{"compound": "orthorhombic MoWO6", "space_group": "Pmm2", "system": "+2.4% (001) biaxial strain", "method": "HSE06@PBE", "calculated band gap [eV]": 1.73}
{"compound": "hexagonal ZnCsBr3", "space_group": "P6_3/mmc", "method": "PET-OMat-S (machine-learned potential)", "elastic constant C44 [GPa]": 1.29, "Poisson's ratio (Hill average)": 0.344}
{"compound": "NiCu2AuSn2", "space_group": "I4mm", "method": "LAK", "density of states within about 0.2 eV of the Fermi level [states/eV per atom]": 0.302}
{"compound": "hexagonal CrTi6C4Al", "space_group": "P-6m2", "system": "+1% (0001) biaxial strain", "method": "PBE", "strain normal to the (0001) plane [%]": -0.478}